Computed values

formula  space group  case  method  surface energy [J/m²]
Ca2PtInGaAs3  P-3m1  (10-15) surface  r2SCAN+rVV10  0.89